formula & space group & system & method & remark & result \\
\hline
Ti4Ta2C5 & C2/m & (131) surface & the study of adsorption in HSE06 (starting from r2SCAN's structures) & - & adsorption energy E$_{ads}$ of H at the HSE06 level -0.92 eV \\
Sr$_2$FeCrO$_5$ & Pmc2$_1$, No. 26 & (010)-oriented surface & the study of adsorption in HSE06 (starting from r2SCAN's structures) & - & adsorption energy E$_{ads}$ of H at the HSE06 level -1.00 eV \\
chalcopyrite zinc silicon arsenide & - & (110)-oriented surface, slab: large & the study of adsorption in HSE06 (starting from r2SCAN's structures) & - & adsorption energy E$_{ads}$ of H at the HSE06 level -0.11 eV \\
Ta$_2$Ge$_3$ & I4/mmm, No. 139 & (001)-oriented surface & the study of adsorption in HSE06 (starting from r2SCAN's structures) & - & adsorption energy E$_{ads}$ of H at the HSE06 level 0.35 eV; adsorption energy E$_{ads}$ of Cl at the HSE06 level -0.52 eV; E$_{ads}$(H) − E$_{ads}$(Cl) (HSE06) 0.88 eV \\
Pd$_4$Pb & R$\bar{3}$m, No. 166 & (0001)-oriented surface & the study of adsorption in HSE06 (starting from r2SCAN's structures) & on one of two sides that nearly tie & adsorption energy E$_{ads}$ of H at the HSE06 level -0.84 eV; E$_{ads}$(H) − E$_{ads}$(S) (HSE06) 0.00 eV \\
zinc-blende AlP & F-43m & (110) surface & the study of adsorption in HSE06 (starting from r2SCAN's structures) & at this coverage & adsorption energy E$_{ads}$ of H at the HSE06 level 0.61 eV \\
CaAuTlIn & Pmma, No. 51 & (001)-oriented surface & the study of adsorption in HSE06 (starting from r2SCAN's structures) & - & adsorption energy E$_{ads}$ of H at the HSE06 level 0.33 eV; energy of adsorption of CO from the Heyd–Scuseria–Ernzerhof (HSE06) functional -0.34 eV; HSE06 adsorption energy difference E$_{ads}$(H) − E$_{ads}$(CO) 0.67 eV \\
W5ReSi12 & Cmme & (100) surface & the study of adsorption in HSE06 (starting from r2SCAN's structures) & on one of two sides that nearly tie & adsorption energy E$_{ads}$ of H at the HSE06 level -0.67 eV; adsorption energy E$_{ads}$ of Cl at the HSE06 level -1.27 eV; E$_{ads}$(H) − E$_{ads}$(Cl) (HSE06) 0.59 eV \\
Ni$_{10}$Co$_5$OsTe$_{32}$ & C2/m, No. 12 & (001)-oriented surface & the study of adsorption in HSE06 (starting from r2SCAN's structures) & - & adsorption energy E$_{ads}$ of H at the HSE06 level -0.31 eV; adsorption energy E$_{ads}$ of S at the HSE06 level 0.52 eV; E$_{ads}$(H) − E$_{ads}$(S) (HSE06) -0.83 eV \\
Co$_9$Ni$_2$Si$_{26}$ & P$\bar{3}$m1, No. 164 & (0001)-oriented surface & the study of adsorption in HSE06 (starting from r2SCAN's structures) & - & adsorption energy E$_{ads}$ of H at the HSE06 level -0.65 eV; adsorption energy E$_{ads}$ of S at the HSE06 level -0.24 eV; E$_{ads}$(H) − E$_{ads}$(S) (HSE06) -0.41 eV \\
ordered Hf$_{0.5}$Ti$_{0.5}$F$_3$ & Fm$\bar{3}$m, No. 225 & (100)-oriented surface, slab: large & the study of adsorption in HSE06 (starting from r2SCAN's structures) & - & adsorption energy E$_{ads}$ of H at the HSE06 level 0.18 eV \\
TiMo$_2$In$_2$C$_2$ & P6$_3$/mmc, No. 194 & (0001)-oriented surface & the study of adsorption in HSE06 (starting from r2SCAN's structures) & - & adsorption energy E$_{ads}$ of H at the HSE06 level 0.00 eV \\